The reaction O-H* + SiMe3(NEt2) → O-SiMe2(NEt2)* + CH4 (first ligand exchange) on amorphous SiO$_{2}$ with 4.1 OH groups per square nanometer (1.45 nm² cell) was studied in ωB97M-V//r2SCAN+rVV10 (remark: not checked against measurements; one patch of a glass that a learned potential made), where its E$_{ads}$ before reaction (negative = bound) equals -1.05 eV, its reaction energy ΔE, separated reactants → separated products equals -1.80 eV, its energy of reaction from isolated reactants to isolated products, at the best site identified equals -2.11 eV, its reaction energy from separated reactants to adsorbed products, before desorption equals -2.00 eV and its desorption energy of the gaseous product equals 0.20 eV.